First-principles data

scandium tantalum oxide (ScTaO4) [Cmmm, #65], -0.8% biaxial strain parallel to (001) | DFT (PBEsol) | longest distance from Sc to its first shell of neighbours 2.125 Å | strain normal to the (001) plane 0.487 %